First-principles data

## zircon (ZrSiO$_4$), N$_{\mathrm{O}}$–La$_{\mathrm{Zr}}$, charge +1, spin 1/2, about C1 symmetry, nucleus: Si with 3 O at 1.59 to 1.60 Å and 1 N at 1.81 Å, 1.81 Å from the atom with the most spin
DD-PBE0 on HSE06 geometries results
remark: a lower, rearranged state exists
net unpaired spin inside the atomic Voronoi polyhedron: 0.004 electrons

## gaseous [LiF]2, name: lithium fluoride dimer
binary-encounter-Bethe (BEB) theory on Hartree-Fock orbitals with an ωB97M-V threshold results
remark: this method missed its lab check; its ionization threshold is unsure
σ$_{max}$ (total electron-impact ionization): 4.93 Å²

## the reaction SiHCl3* → SiHCl2* + Cl* on Si-terminated tetragonal MoSi2(112) precovered with 1.8 C6H6 per nm², 1.65 nm² cell
harmonic transition-state theory on RPBE//rev-vdW-DF2 results
remark: a lower path may have been missed; the saddle is mainly another motion than the bond's breaking
common logarithm of the reaction probability per surface collision from the gas phase at 300 °C, layer blocking not included: -11.7

## a-HfO$_2$-coated a-In$_3$GaZn$_2$O$_8$, O atom (bonded to 1 H at 0.96 Å and 2 Hf at 2.15 to 2.25 Å; bonded to the added H; 1.0 Å into the amorphous HfO2 from the interface) at an O vacancy with added NH (charge +6; 0.7 Å into the amorphous In3GaZn2O8 from the interface) in a stack
hybrid DFT (HSE06) results
remark: one small model of the interface; includes a wider rearrangement of the stack; atoms move off their sites; the passivant doesn't stay bonded at the defect; a lower structure may be missing
q_O (IAO, ground state): -0.82 e

## acetylacetonate release SiI$_3$OC(CH$_3$)(CHC(CH$_3$)(O))* → acac* + SiI$_3$* on mixed Co/Si-terminated CoSi$_2$(110), acac: acetylacetonate
r2SCAN+rVV10//rev-vdW-DF2 results
remark: not checked against measurements; a lower, chelated state may have been missed
ΔE of reaction with adsorbates at infinite separation: -1.03 eV

## bare Ni(111) substrate, ordered monolayer of the phosphonic acid C11H25O4P (R-PO(OH)2 → RPO3H* + ½ H2, R = 11-hydroxyundecyl), areal density 3.85 nm⁻², 1-molecule supercell
rev-vdW-DF2 results
remark: this kind of calculation missed its lab check
coating thickness t (highest atom of the surface before coating to highest atom of the monolayer, H ignored): 12.4 Å

## Al(CH3)2Cl adsorbed on Al/Ni-terminated NiAl(110) precovered with 2.4 dmap per nm², 1.64 nm² cell, dmap: 1-dimethylamino-2-propoxide
r2SCAN+rVV10//rev-vdW-DF2 results
remark: the same calculation in rev-vdW-DF2 missed its lab check on clean surfaces; the layer has a lower arrangement that the search missed
adsorption energy (negative values indicate binding): -0.79 eV

## the reaction SiHCl3* → SiHCl2* + Cl* on Ni/Si-terminated NiSi(111) precovered with 7.8 Ni per nm², 1.16 nm² cell
harmonic transition-state theory on r2SCAN+rVV10//rev-vdW-DF2 results
remark: the same calculation in rev-vdW-DF2 missed its lab check on clean surfaces' barriers; only an estimate, as no saddle converged
base-10 logarithm of the reactive sticking coefficient at 300 °C: 0.0

## isolated slab with 6 metal-atom layers built from bulk non-polar Pbcn ZrO$_2$ in the (010) orientation, indices for (a, b, c) = (5.0, 5.6, 5.2) Å, 2 H$_2$O(ads) per 26 Å² on each side
one-shot HSE06 on r2SCAN+rVV10 orbitals and geometries results
remark: not checked against measurements; the Pbcn crystal isn't quite a minimum; the bare film is only metastable; it may have no barrier to the lower form; sensitive to the arrangement of H; only metastable
Δ(E$_{vac}$ − E$_{VBM}$) relative to the bare film (bulk VBM, mean of the two faces): 1.13 eV

## ZnS [F-43m], interstitial Ag at the Zn core of the 30° Shockley partial, Burgers vector 1/6⟨112⟩, line along ⟨110⟩, glide plane (111), core structure: glide set, unreconstructed, one defect per 15.2 Å of line
DFT (r2SCAN) results
remark: this method missed its lab check in Si
defect–dislocation binding energy for q = 0, positive for attraction: 1.65 eV

## alpha-Al$_2$O$_3$, Ga$_{\mathrm{Al}}$–C$_{\mathrm{O}}$, charge +1, spin 1/2, about C1 symmetry, nucleus: O with 3 Al at 1.81 to 1.98 Å and 1 Ga at 2.08 Å, 2.56 Å from the atom with the most spin
r2SCAN on HSE06 geometries results
remark: this charge is never the stable one; in a test radical the isotropic part was over 25% off the all-electron value
isotropic hyperfine interaction with the oxygen-17 nucleus: -22.1 MHz
electron–nuclear dipolar coupling constant T for ¹⁷O (A∥ = A$_{iso}$ + 2T): -11.2 MHz

## Dy$_2$O$_3$ [Ia-3], Mg$_{\mathrm{Dy}}$, at the 8a Wyckoff position with 6 O nearest neighbours, average distance 2.28 Å
hybrid DFT (HSE06) results
remark: the carriers may be the host's own; a charge may not be stable; the host's gap may be too narrow; not checked against measurements; 4f levels left out
(3+/+) level relative to the valence band maximum: 0.54 eV
(3+/+) level's depth below the conduction band minimum: 4.92 eV

## aqueous cleavage of the Si-O bond of Si(SiH3)3-OH (a cluster model of silicon) by OH⁻, with 3 extra explicit water molecules and 1 M etchant, via an associative route
DLPNO-CCSD(T)/CBS//B3LYP-D4 plus ωB97M-V/SMD solvation results
remark: this method missed its lab check; the change with temperature is unreliable
log10 of the per-bond transition state theory rate in s⁻¹ at 80 °C in 1 M etchant: 3.1

## amorphous Ga-Zn oxide (Ga:Zn = 1:2), O atom (bonded to 1 Ga and 3 Zn; to 1 Ga and 2 Zn without the defect; 3.43 Å from the defect) at an O vacancy (charge 0; the missing O was bonded to 4 Zn; nearest metals Zn at 1.7 Å, Zn at 1.8 Å, Zn at 2.0 Å, Zn at 3.1 Å and Zn at 3.3 Å)
DFT (r2SCAN) results
remark: such values missed their lab check; a learned potential made the glass; the sign means little, as η is near 1
C_Q (e²qQ/h) of ¹⁷O: -4.32 MHz
quadrupolar asymmetry parameter η$_Q$: 0.90

## amorphous gallium zinc oxide with an atomic Ga:Zn ratio of 1:1, Ga atom (bonded to 4 O; 3.63 Å from the defect) at an O vacancy holding one H (charge -1; as H on metal; the missing O was bonded to 2 Ga and 1 Zn; nearest metals Zn at 1.7 Å, Ga at 1.7 Å, Ga at 2.1 Å, Zn at 3.4 Å and Ga at 3.5 Å)
DFT (r2SCAN) results
remark: such values missed their lab check; a learned potential made the glass; metals trap two of the electrons; the sign means little, as η is near 1
⁷¹Ga quadrupolar coupling constant C_Q: 9.5 MHz
quadrupolar asymmetry parameter η$_Q$: 0.98

## α-GaN, Mn$_{\mathrm{Ga}}$–B$_{\mathrm{Ga}}$, charge 0, spin 2, about C1 symmetry, nucleus: Ga with 4 N at 1.93 to 1.99 Å, 3.12 Å from the atom with the most spin
hybrid DFT (HSE06) results
remark: the isotropic part lacks core polarization
isotropic hf interaction constant a of ⁶⁹Ga: 12.2 MHz
dipolar hyperfine coupling T(⁶⁹Ga) (A∥ = A$_{iso}$ + 2T): 1.03 MHz